Computed values

At the DFT-PBEsol level, hexagonal Ti3Co2Au3 (P-62m) shows a density of states within about 0.2 eV of the Fermi energy of 0.760 states/eV per atom.